[MACE-MPA-0 (machine-learned potential)] tetragonal La2RuGaSb (#123): lowest optical phonon at the zone centre (negative if imaginary) = 27.16 cm⁻¹
[MACE-MPA-0 (machine-learned potential)] orthorhombic ScZnRhO4 (#74): lowest optical phonon at the zone centre (negative if imaginary) = 103.9 cm⁻¹
[SevenNet-l3i5 (machine-learned potential)] orthorhombic BaSrAg4Ge2Si2 (#38), (001) plane strained biaxially by +4.5%: lowest optical phonon at the zone centre (negative if imaginary) = 37.02 cm⁻¹
[PBEsol] orthorhombic V2B3 (#63), (001) plane strained biaxially by +1%: lowest optical phonon at the zone centre (negative if imaginary) = 190.8 cm⁻¹
[r2SCAN] orthorhombic Rb2Li2TeSe (#74), uniaxial strain ε = +1% along [001]: lowest optical phonon at the zone centre (negative if imaginary) = 55.39 cm⁻¹, mean electronic relative permittivity = 3.926, long-wavelength refractive index (mean over directions) = 1.982
[MACE-MPA-0 (machine-learned potential)] L12 Pt3Al, uniaxial strain ε = -0.75% along [111]: lowest optical phonon at the zone centre (negative if imaginary) = 92.98 cm⁻¹
[MACE-MPA-0 (machine-learned potential)] rhombohedral BaSrAsI (#160), (11-20) plane strained biaxially by -0.8%: lowest optical phonon at the zone centre (negative if imaginary) = 53.24 cm⁻¹
[r2SCAN] hexagonal CsPbCO3F (#187): lowest optical phonon at the zone centre (negative if imaginary) = -97.48 cm⁻¹
[SevenNet-l3i5 (machine-learned potential)] MgSn2S2Se (Immm), on the lattice of MgPb2S2Se: lowest optical phonon at the zone centre (negative if imaginary) = -112.0 cm⁻¹
[r2SCAN] tetragonal Bi2O2Te (#139): lowest optical phonon at the zone centre (negative if imaginary) = 20.49 cm⁻¹
[PBEsol] cubic ZnAu2Sn (#225): lowest optical phonon at the zone centre (negative if imaginary) = 63.46 cm⁻¹
[vdW-DF2] orthorhombic Al2InGaNSb3 (#38): lowest optical phonon at the zone centre (negative if imaginary) = -165.8 cm⁻¹